Calculated properties

We ran r2SCAN+rVV10 on Cl7IPu3 (P3m1, no. 156) and found that its average volume per atom is 35 Å^3/atom.

We ran r²SCAN on AuGa3Hf2 (Cm, no. 8) and found that its average volume per atom is 17 Å^3/atom.